TaAu4 (I4/mmm, No. 139) by DFT-r2SCAN => shear modulus μ 35 GPa, E-modulus 98 GPa
SrPdTeO6 (P312, No. 149) by strained cells' stresses (r2SCAN+rVV10) => longitudinal elastic constant supplied to AMSET 175 GPa
Li2CdTiO4 (I-42m, No. 121) by HSEsol => computed smallest valence-to-conduction band separation at the same k-point 5.38 eV, computed band gap with SOC 4.54 eV, density 4.26 g/cm³, signed distance to the hull of all other phases (positive above) 64 meV per atom
Sc3GaN2 (P63/mmc, No. 194) by isotropic Eliashberg theory in r2SCAN => superconducting critical temperature T_c from the isotropic Eliashberg equations 5.4 K